| Compound | Case | Theory | Remark | Electromechanical coupling kt² [%] |
|---|---|---|---|---|
| cadmium-doped wurtzite ZnO (8.33% of cation sites) | film orientation (0001), +1% biaxial strain, Zn44Cd4O48 simulation cell, one quasi-random structure | DFT (LDA) | not checked against measurements | 10.2 |
| calcium- and tin-codoped wurtzite AlN, with 25% and 25% of cation sites occupied, respectively | fully relaxed, single Al24Ca12Sn12N48 SQS | DFT-HSE06 | the same calculation in r2SCAN+rVV10 missed its lab check | 9.4 |